* W2ZrMoTe8 (Pm): LDA (remark: doubtful: it includes the strain energy of another functional's geometry) WMoTe4–WZrTe4 mixing energy (Pmn21 endmembers as reference) 7.959 meV per atom